Calculated properties

According to DFT (r2SCAN), a Hg-for-In substitution (Hg_In) in Mg9AgIn2 (P4/mmm, tetragonal) (substituted fraction x = 1/8) has a DOS within ~0.4 eV of EF of 0.382 states/eV per atom.
At the PET-OMat-S+D3(BJ) (machine-learned potential) level, a Ti-for-Cr substitution (Ti_Cr) in chromium(III) nitride (CrN) (I4/mmm, tetragonal) (substituted fraction x = 1/16) shows a ΔE_sub of -2.95 eV.
At the DFT-PBEsol level, a neutral N-site vacancy (V_N) (site 6 of 6) in InAl5N6 (P3m1, trigonal) (relative to the pure elements, supercell of 48 atoms) shows a defect formation energy of 1.31 eV.
According to hybrid DFT (HSE06), La2YPt4Ga3 (C222, orthorhombic) has a DOS within ~0.4 eV of EF of 0.482 states/eV per atom.
According to hybrid DFT (HSE06), Zn12Sb5As3O24 (P1, triclinic) has a CBM effective mass of 2.19 mₑ.
At the rev-vdW-DF2 level, the (110) surface of MgCdSSe (Pmn21) (10.8 Å film) shows an E_vac − E_CBM of 4.27 eV.
At the DFT (r2SCAN) level, a neutral Si-site vacancy (V_Si) (site 3 of 3) in ordered Si0.5Ge0.125Sn0.375 (Pmm2, orthorhombic) (relative to the pure elements, supercell of 32 atoms) shows a defect formation energy of 2.01 eV.
At the DFT (r2SCAN) level, Si substituting for Nb (next to 5 Au and 9 Nb) in Nb3Au2 (I4/mmm) (16.7% Si) shows a DOS within ~0.4 eV of EF of 0.690 states/eV per atom.